Calculated properties

| compound | space group | measured | method | remark | formation energy [eV/atom] |
|---|---|---|---|---|---|
| Sc2RuSn | P4/mmm | - | PBEsol | - | -0.64 |
| KNaCdSnS4 | I-4 | - | PET-OMat-S+D3(BJ) (machine-learned potential) | - | -0.94 |
| ZrSnO4 | I41/a | - | mBEEF | - | -2.71 |
| PtI3 (platinum triiodide) | C2/c | Pt2I6 (phase not stated): formation enthalpy = -168 kJ/mol | PBEsol | - | -0.39 |
| Hf6MoAl | I4/mmm | - | HSE06 | doubtful: it includes the strain energy of another functional's geometry | -0.09 |
| Ba3Sr4 | I4/mmm | - | r2SCAN | - | 0.01 |
| In5NP4 | R3m | - | r2SCAN | - | -0.20 |
| Ta3NbW8 | Cm | - | PET-OMAD-S (machine-learned potential) | - | -0.07 |
| CaAu2Al | R-3m | - | HSE06 | doubtful: it includes the strain energy of another functional's geometry | -0.62 |
| Ba4SbBr5 | C2/m | - | r2SCAN | - | -2.30 |
| W2S3Te | C2/m | - | LDA | doubtful: it includes the strain energy of another functional's geometry | -0.78 |
| In2Ga2Se3S | Fmm2 | - | PET-OMat-S (machine-learned potential) | - | -0.51 |